Computed values

| formula | case | theory | remark | quadrupole coupling C_Q of ²H [MHz] | field-gradient asymmetry η |
|---|---|---|---|---|---|
| low-density amorphous structure of InGaZnO₄ at 4.75 grams per cubic centimetre | H atom (neighbours Zn at 1.69 Å (which has 2 O), In at 1.84 Å (5 O); nearest O at 2.84 and 2.90 Å) at an O vacancy holding one H (charge -1; as H on metal; the missing O was bonded to 2 In and 1 Zn; nearest metals Zn at 1.8 Å, In at 2.3 Å, In at 2.3 Å, Ga at 3.2 Å and Ga at 3.7 Å) | HSE06 on r2SCAN geometries | such values missed their lab check, which had only other elements; a learned potential made the glass; metals trap two of the electrons, and in HSE06 such forms are almost never as stable as charge +1 | 0.077 | 0.15 |